First-principles data

| compound | functional | remark | activation barrier with respect to the separately adsorbed reactants [eV] |
|---|---|---|---|
| reaction CHCHCHCHC* + O* → CHCHCCHC* + OH* on the Co(0001) surface | RPBE//rev-vdW-DF2 | - | 1.43 |
| reaction of adsorbed TiI4 with adsorbed AlH2 to give adsorbed AlH2I and adsorbed TiI3 on Al-terminated γ-TiAl(110) | RPBE//rev-vdW-DF2 | may include the slab's own magnetism; an adsorbed state has a lower form, perhaps behind a barrier; the path may rise further; only an estimate, as no saddle converged | 0.06 |